First-principles data

DFT (PBEsol) predicts that monoclinic ordered Sn0.25Ge0.75Te (Cm) has a ΔEf of -0.1 eV/atom.

WC gives C15 CaAl2 (remark: doubtful: it includes the strain energy of another functional's geometry) a ΔEf of -0.4 eV/atom. In experiments on CaAl2 (Fd-3m), the formation enthalpy is -0.346 eV/atom.

DFT (PBEsol) predicts that orthorhombic TaNbCN (Pmm2) (m/n superlattice, m = 1, n = 1) has a ΔEf of -0.8 eV/atom.

DFT (PBE) gives InGaAl2As3Sb (P1) (1 + 1 superlattice) (remark: doubtful: it includes the strain energy of another functional's geometry) a ΔEf of -0.3 eV/atom.